Task: estimate the r²SCAN+D3 result for lithium metagermanate (space group Cmc21).
Answer: NAC-corrected ω_max at Γ 911 cm-1